Calculated properties

[r2SCAN] Gd2GeO5 [P21/c]: average Bader volume of Gd = 14.5 Å^3, average Bader volume of Ge = 8.1 Å^3, average Bader volume of O = 14.5 Å^3
[r2SCAN] Y4GaBi [C2/c]: size of the spin moment per yttrium atom with spin-orbit interaction included = 0.30 μ_B, net spin magnetic moment including spin–orbit interaction = 2.81 μB per formula unit
[r2SCAN] tetragonal CoNi2V3 [P4/mmm]: elastic constant C11 = 358 GPa, elastic constant C12 = 94.4 GPa, elastic constant C13 = 152 GPa, elastic constant C33 = 354 GPa, elastic constant C44 = 132 GPa, elastic constant C66 = 17.8 GPa
[r2SCAN] monoclinic BiMg4Sn2 [P21/m]: imaginary part of the dielectric constant due to interband transitions at 0.5 eV = 83, imaginary part of the dielectric constant due to interband transitions at 0.75 eV = 64, imaginary part of the dielectric constant due to interband transitions at 1 eV = 50, imaginary part of the dielectric constant due to interband transitions at 1.25 eV = 35, imaginary part of the dielectric constant due to interband transitions at 1.5 eV = 32, imaginary part of the dielectric constant due to interband transitions at 2 eV = 25
[r2SCAN] monoclinic CoFePd3 [P21/m]: Fe-site Vzz = 0.66 ×10²¹ V/m², ηQ(Fe) = 0.09, Co-site Vzz = -0.88 ×10²¹ V/m², ηQ(Co) = 0.65, modulus of the cobalt nuclear quadrupole coupling e²Qq/h = 8.91 MHz, Co NQR frequency ν_NQR (highest line) = 1.82 MHz
[r²SCAN+U] triclinic Ag2Br8PbPu [P-1]: convex hull distance ΔE_hull = 29 meV/atom, ρ_calc = 5.39 g cm⁻³
[r2SCAN] orthorhombic AuCuPtZn [Pmmm]: real relative permittivity (n² − k²) at 633 nm = -7.5, ε2 at 633 nm = 19
[r2SCAN] monoclinic F2O3Sr4 [C2/m]: bulk elastic modulus = 68 GPa
[r2SCAN] rhombohedral Ce3N8Pm4Y [R-3m]: density of states at the Fermi energy = 0.44 per eV per atom
[HSE06] tetragonal BaCuFTe [P4/nmm]: calculated band gap = 1.94 eV [lab value: band gap 2.3 eV (P4/nmm, 298 K, bulk)]
[r2SCAN] orthorhombic Cl5Nb3O2 [Pnnm]: minimum Nb–O interatomic distance = 2.01 angstrom, minimum Nb–Cl interatomic distance = 2.42 angstrom
[r2SCAN] CuCoPdS4 [Imma]: S 3p electron count per atom (filled states) = 4.6, mean energy of the filled sulfur 3p states measured from the Fermi level = -4.06 eV